{"compound": "epsilon-Cu3Sn", "space_group": "Pmmn", "system": "a < b setting", "method": "PBEsol + Boltzmann transport", "remark": "the same calculation in r2SCAN missed its lab check", "phonon-limited resistivity at 295 K (along a) [μΩ cm]": 5.22, "phonon-limited resistivity at 295 K (along b) [μΩ cm]": 5.95, "phonon-limited resistivity at 295 K (along c) [μΩ cm]": 6.61, "phonon-limited resistivity at 295 K (averaged over directions) [μΩ cm]": 5.87}